Formula; Space group; Case; Functional; Remark; E_f [eV atom⁻¹]; expt.
Al2 As3 Ga4 P2 Sb1; Cm, no. 8; -; DFT (PBEsol); -; -0.31; -
Co1 Mn1 Sc1 V1; P4mm, no. 99; -; DFT (PBEsol); -; -0.17; -
Rb2AgInCl6 double perovskite; -; -; revPBE; -; -1.46; -
Al3 As4 Ga2 Sb1; R3m, no. 160; -; DFT (r2SCAN); doubtful: it includes the strain energy of another functional's geometry; -0.48; -
Ge3 O8 Sn1; Pmmm, no. 47; -; DFT (PBEsol); -; -1.73; -
C3 Si2 Ti1; P6_3mc, no. 186; -; PET-OMat-S (machine-learned potential); -; -0.13; -
CoNiB; Ima2; -; DFT (PBE); -; -0.23; -
Ga3 In3 Se5 Te1; Pm, no. 6; -; SevenNet-l3i5 (machine-learned potential); -; -0.38; -
As6 In8 P1 Sb1; Cm, no. 8; -; DFT (PBE); -; -0.21; -
Hf2 S2 Se4 Ta1; Cm, no. 8; atomically thin sheet, layer count 1; PBE+D3(BJ); -; -1.14; -
Cu3 S2 Se2 Ta1; Cmm2, no. 35; -; DFT (LDA); doubtful: it includes the strain energy of another functional's geometry; -0.54; -
Al3 Ir2 Rh1; P-3m1, no. 164; -; DFT (PBE); -; -0.99; -
Ag1 Al1 S1 Se1; Cc, no. 9; -; DFT (r2SCAN); doubtful: it includes the strain energy of another functional's geometry; -0.82; -
Sn3Se2S4; P-1; sheet, 1 layer; PBEsol+D3; doubtful: it includes the strain energy of another functional's geometry; -0.41; -
Cl2 Sc1 Y1; P2/m, no. 10; atomically thin sheet, layer count 1; DFT (LDA); doubtful: it includes the strain energy of another functional's geometry; -1.65; -
titanium dioxide (TiO2); P6_3/mmc, no. 194; -; DFT (PBEsol); -; -3.05; TiO2 (phase not stated): formation enthalpy -939.7 kJ/mol, or -3.246 eV/atom (298.15 K)
Nb3 P4 Ta1; Cm, no. 8; -; DFT (PBE); doubtful: it includes the strain energy of another functional's geometry; -1.02; -
W3MoS4Te4; Pm; -; DFT (r2SCAN); doubtful: it includes the strain energy of another functional's geometry; -0.51; -
O12 P2 Sb1 Sr5; P2/m, no. 10; -; DFT (PBE); -; -2.32; -
K1 Pt2 Se3; R-3m, no. 166; -; PET-MAD-S 1.6 (machine-learned potential); -; -0.76; -
Mg3 Te4 Zn1; P6_3mc, no. 186; -; DFT (PBE); -; -0.77; -
alpha-cristobalite germanium dioxide; P4_12_12, no. 92; -; MACE-MPA-0 (machine-learned potential); -; -1.79; GeO2 (phase not stated): formation enthalpy -580 kJ/mol (298 K)
C54 titanium disilicide; -; -; optB86b-vdW; doubtful: it includes the strain energy of another functional's geometry; -0.56; formation enthalpy -42.9 kcal/mol (orthorhombic)
Ti3CN2; C2/m; -; DFT (LDA); doubtful: it includes the strain energy of another functional's geometry; -1.84; -
Pb2 S1 Se1; R-3m, no. 166; -; DFT (r2SCAN); doubtful: it includes the strain energy of another functional's geometry; -0.69; -
magnesium chromate (MgCrO4); Cmcm, no. 63; -; WC; doubtful: it includes the strain energy of another functional's geometry; -2.18; MgCrO4 (phase not stated): formation enthalpy -318.3 kcal/mol
Ta3Nb3PN5; C2; -; PET-OMat-S (machine-learned potential); -; -0.93; -
L10 AgAu; P4/mmm; -; AM05+SOC; doubtful: it includes the strain energy of another functional's geometry; -0.03; Ag0.5Au0.5 (alloy, Fm-3m): formation enthalpy -0.95 kcal/mol (solid solution)
SnGeSeTe; Amm2; -; DFT (PBE); doubtful: it includes the strain energy of another functional's geometry; -0.24; -
K1 Na1 O6 Ta2; R3, no. 146; -; BLYP; -; -2.85; -
Ag1 Br1 Cl5 Cs2 In1; I4mm, no. 107; -; MACE-MPA-0 (machine-learned potential); -; -1.47; -
MoSi2-type Au2Al; -; -; DFT (r2SCAN); doubtful: it includes the strain energy of another functional's geometry; -0.30; Au2Al (γ): formation enthalpy -104.7 kJ/mol